compound & space group & case & method & remark & result \\
\hline
initially bare MgO(100), after adsorbing 11.4 HF per nm² & - & 1.41 nm² cell & r2SCAN+rVV10 & a rebuilt layer, which a real surface needn't reach & number of broken back bonds in the cell 40 \\
amorphous 3:2:1 indium-gallium-zinc oxide & - & Ga atom (neighbours O at 1.84, 1.84 and 1.88 Å; H at 1.59 Å; nearest metal Ga at 3.00 Å; 1.59 Å from the defect) at an O vacancy holding two H (charge 0; as two H on metals; the missing O was bonded to 2 In, 1 Ga and 1 Zn; nearest metals Zn at 1.9 Å, Ga at 2.1 Å, In at 2.5 Å, In at 3.1 Å and In at 3.6 Å) & HSE06 on r2SCAN geometries & such values missed their lab check; a learned potential made the glass & quadrupole coupling C_Q of ⁷¹Ga 26.2 MHz; field-gradient asymmetry η 0.28 \\
hydroxylated (0001) surface of wurtzite-type ZnO, bearing 5.6 bridging OH groups per square nanometre & - & reaction O-GaMe2* + H2O → O-GaMe(OH)* + CH4 (co-reactant's ligand exchange; following O-H* + GaMe3 → O-GaMe2* + CH4; the grafted Ga is bonded to one O and one OH of the surface), 1.08 nm² slab cell & transition-state theory on HSE06-D3(BJ)//r2SCAN+rVV10 & r2SCAN+rVV10 missed its lab check on barriers; the barrier may be largely the molecule's release from another site; the polar slab has an unscreened field & log10 of the rate of crossing the barrier in s⁻¹ (from the gas at 1 Torr, per free site, 300 °C) 0.5; log10 of the rate of crossing the barrier in s⁻¹ (from the gas at 1 Torr, per free site, 400 °C) 0.6; log10 of the rate constant of crossing the barrier in s⁻¹ (from the adsorbed state, 100 °C) -4.0; log10 of the rate constant of crossing the barrier in s⁻¹ (from the adsorbed state, 200 °C) -0.4; log10 of the rate constant of crossing the barrier in s⁻¹ (from the adsorbed state, 300 °C) 1.9; log10 of the rate constant of crossing the barrier in s⁻¹ (from the adsorbed state, 400 °C) 3.6 \\
N in place of one Si atom in the top plane of the Si-terminated hexagonal MoSi2(10-11) surface & - & N displaced from the lattice site after relaxation & RPBE on rescaled rev-vdW-DF2 geometries & the same calculation in rev-vdW-DF2 missed its lab check on pure metals & substitution energy (N taken from gaseous NH3 minus 3/2 H2, Si returned to solid Si) 1.32 eV; segregation energy (from the like site 4.5 Å deep, negative if this site is favored) -2.73 eV \\
amorphous In-Ga-Zn oxide (In:Ga:Zn = 4:2:3) & - & O atom (bonded to 2 Ga and 2 Zn; 2.77 Å from the defect) at an O vacancy holding one H (charge +1; as H on metal; the missing O was bonded to 2 In and 2 Zn; nearest metals In at 2.0 Å, Zn at 2.2 Å, In at 2.3 Å, Zn at 2.6 Å and In at 3.4 Å) & LAK on r2SCAN geometries & such values missed their lab check; a learned potential made the glass & quadrupole coupling C_Q of ¹⁷O 2.86 MHz \\
α-quartz silica & - & complex of substitutional phosphorus on the silicon site and a hydrogen interstitial defect, charge +1, spin 1/2, about C1 symmetry, nucleus: O with 2 Si at 1.62 Å, 3.22 Å from the atom with the most spin & HSE06 & this charge is never the stable one & net p spin on the atom (in its PAW sphere) 0.007 electrons \\
splitting of chemisorbed SiBr3I into adsorbed SiBr3 and an iodine adatom on Si-terminated Mo3Si(110) & - & - & harmonic transition-state theory on rev-vdW-DF2 & this method missed its lab check on barriers; DFT didn't follow the whole path & log10 of the forward rate constant in s⁻¹ (200 °C) 12.3; log10 of the forward rate constant in s⁻¹ (300 °C) 12.3; log10 of the forward rate constant in s⁻¹ (400 °C) 12.3; log10 of the backward rate constant in s⁻¹ (300 °C, per site at unit coverages) -2.2; log10 of the reaction probability per collision from the gas (300 °C) 0.0 \\
amorphous oxide of In and Ga in the atomic ratio 1:2 & - & O atom (bonded to 2 In and 2 Ga; 2.30 Å from the defect) at an O vacancy holding one H (charge +1; as H on metal; the missing O was bonded to 2 In and 1 Ga; nearest metals Ga at 1.9 Å, In at 2.2 Å, In at 2.4 Å, Ga at 3.0 Å and Ga at 3.4 Å) & LAK on r2SCAN geometries & such values missed their lab check; a learned potential made the glass & quadrupole coupling C_Q of ¹⁷O 2.78 MHz \\
gaseous Nb(NtBu)H2⁺ & - & rearranged, cation of: (tert-butylimido)dihydridoniobium & ωB97M-V//ωB97X-D3(BJ) & a ground state's spin is unsure & ground-state spin multiplicity 3 \\
zinc-blende aluminum arsenide & - & tungsten interstitial defect & DD-RSH-CAM & - & distance from the W atom to its nearest neighbour, Al (charge +3) 2.69 Å; distance from the W atom to its nearest neighbour, Al (charge +2) 2.56 Å; distance from the W atom to its nearest neighbour, Al (charge +1) 2.54 Å; distance from the W atom to its nearest neighbour, Al (charge 0) 2.53 Å \\
β-gallium oxide & - & gallium vacancy defect, Ga site with 4 O ligands, mean bond length 1.84 Å, net spin moment 1 μB when the charge is -2 and 0 μB when it is -3, metastable geometry at charge -3 & HISS & one charge is never the lowest (negative U); an unsure charge correction; such values missed their lab check & vertical emission energy if radiative (electron capture at charge -2) 0.91 eV; vertical photoionization energy (electron release from charge -3) 3.74 eV \\
bare Cu(111) versus methylated amorphous SiO2 (SiOCH model) with 2.8 Si-CH3 per nm² and 1.4 OH per nm² & - & initial uptake of bis(ethylcyclopentadienyl)ruthenium after the inhibitor hexamethyldisilazane (100 Pa; a layer with a one-molecule gap in each cell wherever it stays, which leaves SiOCH with none), precursor pressure of 10 Pa & transition-state theory on r2SCAN+rVV10 (no better than guessing on published processes) & this method missed its lab check on sticking probabilities; first steps on ideal surfaces, not a film's selectivity; one patch of a glass that a learned potential made; the slab may have a lower form; this approach missed its lab check on selectivity; uptake on Cu(111) may be too high; uptake on SiOCH may be too high & log10 of the uptake rate on Cu(111) over that on SiOCH (250 °C) 15.8; log10 of the uptake rate on Cu(111) over that on SiOCH (350 °C) 12.6 \\
5-layer stack of BN in Ab Bc Cb Ba Ac stacking & - & bottom-up stacking notation, uppercase anions & rev-vdW-DF2 with spin-orbit coupling & not checked against measurements & valence band maximum relative to the vacuum above (at K) -5.621 eV; share of the valence band maximum on layer 1 from the bottom 100 %; share of the valence band maximum on layer 2 from the bottom 0.00 %; share of the valence band maximum on layer 3 from the bottom 0.00 %; share of the valence band maximum on layer 4 from the bottom 0.00 %; share of the valence band maximum on layer 5 from the bottom 0.00 % \\
gaseous InCl2(PH3)⁺ & - & singlet, cation of: dichloro(phosphine)indium & ωB97X-D3(BJ) & - & zero-point energy 0.811 eV; lowest harmonic wavenumber 44 cm-1; highest harmonic wavenumber 2563 cm-1 \\
copper & No. 225 & carbon interstitial defect & r²SCAN & not checked against measurements & formation energy relative to that of C's most stable site 0.00 eV \\
dissociation of adsorbed Ru(cyclo[C(CH2CH2)CHCHCHCHCH])(CH2CHCHCH2) into Ru(CH2CHCHCH2)* and cyclo[C(CH2CH2)CHCHCHCHCH]* on Ru(10-15) & - & - & rev-vdW-DF2 & this method missed its lab check; a bond is so stretched that an adsorbate may be little more than its pieces; the barrier may be too low, as DFT didn't follow the whole path & activation barrier from the adsorbed reactant 0.23 eV \\
bare Ru(0001) versus 4H-SiC(0001), with one OH on each top Si atom & - & initial uptake of tricarbonyl(trimethylenemethane)ruthenium after the inhibitor aniline (100 Pa; a full layer wherever it stays), precursor pressure of 10 Pa & transition-state theory on r2SCAN+rVV10 (no better than guessing on published processes) & this method missed its lab check on sticking probabilities; first steps on ideal surfaces, not a film's selectivity; this approach missed its lab check on selectivity; uptake on Ru(0001) may be too high; uptake on hydroxylated SiC may be too high & log10 of the uptake rate on Ru(0001) over that on hydroxylated SiC (150 °C) 21.2; log10 of the uptake rate on Ru(0001) over that on hydroxylated SiC (250 °C) 17.8; log10 of the uptake rate on Ru(0001) over that on hydroxylated SiC (350 °C) 15.6 \\
O vacancy with added N near the amorphous HfO2/amorphous InGa3Zn2O8 interface & - & distance from interface 1 into the amorphous InGa3Zn2O8: 0.7 Å & HSE06 & one site in one model; a metastable level; the glass itself may hold the carrier; this method missed its lab check & transition level above valence band of amorphous InGa3Zn2O8 (0/-1) 2.41 eV \\
amorphous In-Ga-Zn oxide (In:Ga:Zn = 2:2:1) & - & O atom (bonded to 2 In and 1 Ga at 1.94 to 2.11 Å), defect-free, quenched sample 8 & LAK on r2SCAN geometries & such values missed their lab check; a learned potential made the glass & quadrupole coupling C_Q of ¹⁷O 2.79 MHz \\
gas-phase dissociative electron attachment e⁻ + GeEtCl → GeCl⁻ + C2H5 & - & - & PBE0-D3(BJ)//ωB97X-D3(BJ) & not checked against measurements & thermochemical threshold energy at 0 K 1.14 eV \\
amorphous In-Ga-Zn oxide (In:Ga:Zn = 5:1:3) & - & Zn atom (bonded to 4 O at 1.89 to 2.10 Å), defect-free, quenched sample 4 & HSE06 on r2SCAN geometries & such values missed their lab check; a learned potential made the glass & quadrupole coupling C_Q of ⁶⁷Zn -27.7 MHz \\
bare non-crystalline InGaZnO4 & - & O atom (bonded to H and O, and to Zn of the surface; donating an H bond to O) of intact adsorbed H2O2, adsorption density 0.86 nm⁻² & r2SCAN ΔSCF on r2SCAN+rVV10 geometries & not checked against measurements; one small patch, and a learned potential made the glass; at best metastable, as a reacted form is lower; less sure, as electrons probably drifted into a level that the hole pulls down & core-level O 1s binding-energy shift (relative to O bonded to H and O in gaseous H2O2) -1.38 eV; final-state (screening) part of the O 1s shift (relative to O bonded to H and O in gaseous H2O2) -2.48 eV \\
CH2CHCHC adsorbed on the Ir (111) facet & - & - & rev-vdW-DF2 & this method missed its lab check & formation energy (against CH4(g) and H2(g)) 3.08 eV \\
Si-terminated bare CoSi2(111) surface (outermost trilayer Si-Co-Si) & - & Cl atom (in Cl3Zr; bonded to Zr, and to Si of the surface; one of 2 alike) of reacted ZrCl4 (split into Cl3Zr (on Co and Si) and Cl (on Co and Si)), adsorption density 0.91 nm⁻² & r2SCAN ΔSCF on r2SCAN+rVV10 geometries & its lab check passed, but had no case like this; other products may be lower & core-level Cl 2p3/2 binding energy (from the Fermi level, calibrated to one measured line) 198.74 eV \\
bare Cu2O(111) & - & ordered monolayer of the carboxylic acid C13H26O2 (R-COOH → RCOO* + H*, R = dodecyl, H* on a surface anion), 3.23 molecules per nm², 1 per cell & rev-vdW-DF2 & a non-stoichiometric surface may be more stable; protons moved, so the layer isn't quite the equation's product; includes a rearrangement of the surface & number of gauche bonds in the tails 0 per cell; mean number of bonds to the surface 1 per molecule; bond length from the molecule's O to the surface's Cu 1.86 Å \\
hydroxylated (-111) face of monoclinic-phase HfO2 bearing 2.3 terminal and 2.3 bridging OH groups per square nanometer & - & I atom (in HfI2; bonded to Hf, and to Hf of the surface; accepting an H bond from O) of the adsorbed product of the step O-H* + O-HfI3* → (O)2HfI2* + HI (earlier: HfI4 binds at O-H and loses I as HI), adsorption density 0.76 nm⁻² & HSE06 ΔSCF on r2SCAN+rVV10 geometries & its lab check passed, but had no case like this; the product may have lower forms & core-level I 3d5/2 binding energy (from the vacuum level of the adsorbate-free surface, calibrated to one measured line) 624.11 eV \\
perovskite SrTiO3 with 1 La for Sr and 1 N for O in 8 formula units & - & lowest arrangement found, stress-free, space group P1, pseudocubic axes a ≤ b ≤ c & PBEsol on r2SCAN+rVV10 geometries & not checked against measurements & mean Born effective charge of Ti along a 6.99 e; mean Born effective charge of Ti along b 6.96 e; mean Born effective charge of Ti along c 7.30 e; mean Born effective charge of O along a -3.27 e; mean Born effective charge of O along b -3.26 e; mean Born effective charge of O along c -3.19 e \\
Y-Tl compound Y3Tl5 & No. 63 & r2SCAN-relaxed structure, b < a < c & HSE06 & - & product ρλ of resistivity and mean free path (constant mean free path, along a) 22.5 ×10⁻¹⁶ Ω m²; product ρλ of resistivity and mean free path (constant mean free path, along b) 25.3 ×10⁻¹⁶ Ω m²; product ρλ of resistivity and mean free path (constant mean free path, along c) 23.1 ×10⁻¹⁶ Ω m²; product ρλ of resistivity and mean free path (constant mean free path, from the conductivity's mean over directions) 23.5 ×10⁻¹⁶ Ω m² \\
amorphous Al2O3 surface with an OH density of 7.2 nm⁻² & - & chlorotrimethylsilane adsorbed, 1.11 nm² slab cell, gas phase at 10 Pa & transition-state theory on optB88-vdW//r2SCAN+rVV10 & not checked against measurements; one patch of a glass that a learned potential made; the slab has a lower form & log10 of the equilibrium fractional coverage by the intact molecule, ignoring reactions (250 °C) -5.0 \\
missing silicon atom near the interface of pseudomorphic Si0.75Ge0.25 on Si(001) & - & 7.5 Å into the Si from interface 1, at a site bonded to 4 Si & HSE06 & one site in one model; one charge is only metastable; this method missed its lab check & transition level above valence band of Si (+1/0) 0.16 eV; transition level below conduction band of Si (+1/0) 0.97 eV \\
wurtzite AlN with In on 33.3% of the cation sites & - & stress-free, one quasi-random Al32In16N48 cell, single domain & r²SCAN & the same calculation in r2SCAN+rVV10 missed its lab check & piezoelectric constant d33 5.3 pm/V; piezoelectric constant d31 -2.5 pm/V; piezoelectric constant d15 -4.1 pm/V; piezoelectric constant d33,f of a clamped film (along c) 3.79 pm/V \\
bond scission of adsorbed SiHCH3 that gives CH3* and SiH* on the Si-terminated (10-12) surface of NbSi2 & - & - & harmonic transition-state theory on r2SCAN+rVV10//rev-vdW-DF2 & the same calculation in rev-vdW-DF2 missed its lab check on barriers & log10 of the forward rate constant in s⁻¹ (200 °C) 0.5; log10 of the forward rate constant in s⁻¹ (300 °C) 2.7; log10 of the forward rate constant in s⁻¹ (400 °C) 4.2; log10 of the backward rate constant in s⁻¹ (300 °C, per site at unit coverages) 1.3 \\